DFT results

Calculations on a sheet of Ge2Bi3SbTe8 (+3% biaxial strain in its plane) with MACE-MPA-0 (machine-learned potential) yield an E(ε) − E(0) of 10.71 meV per atom and an average in-plane stress (tensile positive) of 2.226 N/m.
Calculations on NbMoN2 (P-3m1) (+1.6% biaxial strain in the (0001) plane) with PET-OMat-S (machine-learned potential) yield an E(ε) − E(0) of 8.820 meV per atom and a mean in-plane normal stress in the tension-positive convention of 8.025 GPa.
Calculations on D019 Ti3Ga (P63/mmc) (-1.5% uniaxial strain along [11-20]) with PET-MAD-S 1.6+D3(BJ) (machine-learned potential) yield an E(ε) − E(0) of 1.600 meV per atom and an axial stress under uniaxial loading (tensile positive) of -2.359 GPa.
Calculations on Fe3PdN (Pm-3m) (+1.5% biaxial strain in the (001) plane) with MACE-MPA-0 (machine-learned potential) yield an E(ε) − E(0) of 3.728 meV per atom and a mean in-plane normal stress in the tension-positive convention of 3.441 GPa.